Simulation summary

Y₂TiIr₄Ga₃ (No. 115) | DFT-r2SCAN | absorption cross section per unit volume of a small sphere in water from 400 to 700 nm: 13 μm²/μm³ | absorption cross section per unit volume of a small sphere in water from 700 to 1350 nm: 5.5 μm²/μm³
TiVGa₂ (No. 123) | DFT-r2SCAN | absorption cross section per unit volume of a small sphere in water from 400 to 700 nm: 14 μm²/μm³ | absorption cross section per unit volume of a small sphere in water from 700 to 1350 nm: 5.7 μm²/μm³
Y₅PtAg₄ (No. 123) | DFT-r2SCAN | absorption cross section per unit volume of a small sphere in water from 400 to 700 nm: 34 μm²/μm³ | absorption cross section per unit volume of a small sphere in water from 700 to 1350 nm: 7.2 μm²/μm³
Mg₃Ni₂Ga₃ (No. 63) | DFT-r2SCAN | absorption cross section per unit volume of a small sphere in water from 400 to 700 nm: 17 μm²/μm³ | absorption cross section per unit volume of a small sphere in water from 700 to 1350 nm: 3.6 μm²/μm³
LaGa2Al4 (Cmmm) | DFT-r2SCAN | absorption cross section per unit volume of a small sphere in water from 400 to 700 nm: 9.5 μm²/μm³ | absorption cross section per unit volume of a small sphere in water from 700 to 1350 nm: 2.9 μm²/μm³
Hf₂Pd₂Zn₃ (No. 12) | DFT-r2SCAN | absorption cross section per unit volume of a small sphere in water from 400 to 700 nm: 19 μm²/μm³ | absorption cross section per unit volume of a small sphere in water from 700 to 1350 nm: 5.0 μm²/μm³
ThCd₂Sn (No. 123) | DFT-r2SCAN | absorption cross section per unit volume of a small sphere in water from 400 to 700 nm: 21 μm²/μm³ | absorption cross section per unit volume of a small sphere in water from 700 to 1350 nm: 4.4 μm²/μm³
LaPdAg (P-62m) | DFT-r2SCAN | absorption cross section per unit volume of a small sphere in water from 400 to 700 nm: 21 μm²/μm³ | absorption cross section per unit volume of a small sphere in water from 700 to 1350 nm: 5.5 μm²/μm³